Simulation summary

Formula	Case	Method	Remark	Result
a-InGaZnO4 surface at a coverage of 6.9 OH/nm²	band of the Si-H stretch of SiH2 bonded to N and O (the higher in wavenumber of 2 such; one mode per cell) at the reacting site before the step O-SiH2(NEt2)* + H2O → O-SiH2(OH)* + HNEt2 (earlier: SiH2(NEt2)2 binds at O-H and loses NEt2 as HNEt2), 1.2 nm² cell	rev-vdW-DF2	not checked against measurements; one small patch, and a learned potential made the glass	infrared intensity (per cell, field normal to the surface) 0.9 km/mol
a-SiO2 surface at a coverage of 4.1 OH/nm²	band of the symmetric Ru-C stretch of CH bonded to two C and Ru (mixed with the Ru-O stretch of OH bonded to Ru and Si; one mode per cell) at the reacting site before the step O-H* + O-Ru(C5H5)* → (O)2Ru* + CpH (earlier: RuCp2 binds at O-H and loses Cp as CpH), 1.5 nm² cell	r2SCAN+rVV10	not checked against measurements; one small patch, and a learned potential made the glass; less sure, as it couples to atoms that were held	infrared intensity (per cell, field normal to the surface) 0.5 km/mol
Mo(110)-(2×1)-O with O in threefold hollows at half-monolayer coverage	band of the antisymmetric deformation of CH3 bonded to N (3 modes per cell) at the reacting site after the step SiMe3(NMe2) → SiMe3* + NMe2*, 1.1 nm² cell	rev-vdW-DF2	not checked against measurements; the product may have lower forms	infrared intensity (per cell, field normal to the surface) 3.2 km/mol
Si(001)-2×1 surface without adsorbates	band of the bend of GeH bonded to three Si (2 modes per cell) at the reacting site after the step H2O(g) → OH* + H* (at neighbouring atoms of two dimers in one row (bare Ge and bare Ge)), 2.4 nm² cell	GGA-PBEsol	not checked against measurements; the product may have lower forms	infrared intensity (per cell, field normal to the surface) 0.0 km/mol
bare β-Si3N4(0001)	band of the rock of CH3 bonded to Si (the 2nd highest in wavenumber of 3 such; 3 modes per cell) at the reacting site after the step SiMe3(NMe2) → SiMe3* + NMe2*, 1.5 nm² cell	GGA-PBEsol	not checked against measurements; the product may have lower forms; rough, from few k-points	infrared intensity (per cell, summed over both in-plane directions) 350 km/mol
bare Ru(0001)	band of the symmetric stretch of H bonded to Ru and Si (mixed with the antisymmetric stretch of H bonded to Ru and Si; 2 modes per cell) at the reacting site before the step Cl* + SiH3* → SiH3Cl (earlier: SiH3Cl dissociates at its bond to Cl), 1.0 nm² cell	rev-vdW-DF2	not checked against measurements	infrared intensity (per cell, field normal to the surface) 13 km/mol
hydroxylated α-Al2O3(0001), with 15.3 bridging OH per nm²	band of the Al-O stretch of OH bonded to two Al and Ru (2 modes per cell) at the reacting site after the step O-H* + Ru(EtCp)2 → O-Ru(EtCp)* + EtCpH, 1.4 nm² cell	GGA-PBEsol	not checked against measurements; the product may have lower forms; less sure, as it couples to atoms that were held; rough, from few k-points	infrared intensity (per cell, summed over both in-plane directions) 590 km/mol
hydroxyl-terminated monoclinic HfO2(-111) with 2.3 terminal and 2.3 bridged OH per nm²	band of the torsion of OH bonded to Hf (mixed with the Hf-O stretch of OH bonded to Hf; one mode per cell) at the reacting site before the step O-H* + InMe3 → O-InMe2* + CH4, 1.3 nm² cell	GGA-PBEsol	not checked against measurements; rough, from few k-points	infrared intensity (per cell, summed over both in-plane directions) 45 km/mol
fully H-covered Ge(111) surface (one terminal H per first-layer Ge)	band of the bend of GeH bonded to three Ge (8 modes per cell) at the reacting site after the step Ge-H* + MoO2Cl2 → Ge-MoO2Cl* + HCl, 1.2 nm² cell	GGA-PBEsol	not checked against measurements; the product may have lower forms	infrared intensity (per cell, field normal to the surface) 0.2 km/mol